Calculated properties

Calculations on SiHI2 on Si-terminated C54 TiSi2(111) with preadsorbed C6H6 (1.7 nm⁻²) (supercell area of 1.82 nm²) with rev-vdW-DF2 yield a shortest adsorbate-to-substrate Si–Ti bond distance of 2.57 Å, a minimum Si-Si bond length between adsorbate and surface of 2.77 Å, a longest intra-adsorbate I-Si bond length of 2.64 Å and an internal Si-H bond length of the adsorbate of 1.51 Å.